rhombohedral Sc₄Ir₂Mg (R3̄m, #166) was studied in vdW-DF-C09 (remark: doubtful: it includes the strain energy of another functional's geometry), where its formation energy per atom equals -0.6 eV per atom. tetragonal Ac₂CrAlO₆ (P4/mmm, #123) was studied in DFT-HSE06 (remark: not the ground state), where its mean atomic volume equals 12 Å3/atom. Within DFT-r2SCAN, trigonal NaFeAlH₆ (P312, #149) is found to have a mean atomic volume of 9 Å3/atom. cubic VPt₃ (Pm3̄m, #221) was studied in DFT (LDA) (remark: doubtful), where its ⟨vF⟩ equals 2.471 10⁵ m/s.